mBEEF predicts that CdS (cadmium sulfide) in P6$_{3}$mc, no. 186 (initial space group P63mc) has an energy relative to the P3m1 structure of -0.59 meV/atom.
GFN1-xTB (tight binding) gives SiSn in F-43m an energy relative to the P3m1 structure of -10.81 meV/atom.
HSE06 hybrid DFT gives AuPbBi in F$\bar{4}$3m, no. 216 (remark: doubtful: it includes the strain energy of another functional's geometry) an energy relative to the P3m1 structure of -46.11 meV/atom.
PBE0 predicts that PbHgSe$_{2}$ in Pnma, no. 62 (remark: doubtful: it includes the strain energy of another functional's geometry) has an energy relative to the P3m1 structure of 10.71 meV/atom.
vdW-DF3-opt2 predicts that MgS (magnesium sulfide) in P6$_{3}$mc, no. 186 (initial space group P63mc) has an energy relative to the P3m1 structure of -1.65 meV/atom.
rVV10 predicts that wurtzite zinc sulfide has an energy relative to the P3m1 structure of 3.68 meV/atom.